Simulation summary

Within r2SCAN meta-GGA, an In atom (with a share of the trapped electrons; neighbours O at 2.01, 2.18 and 2.21 Å; nearest metal In at 2.77 Å; 2.19 Å from the defect) at an O vacancy (charge 0; the missing O was bonded to 2 In and 1 Zn; nearest metals In at 2.1 Å, In at 2.2 Å, Zn at 2.5 Å, Zn at 2.8 Å and Zn at 3.6 Å) in InGaZnO$_4$ in a low-density amorphous state at 4.75 g/cm³ (remark: a learned potential made the glass) is found to have a gain ΔN$_s$ in sphere-integrated s-state occupation, referenced to the same atom in the defect-free system of 0.14.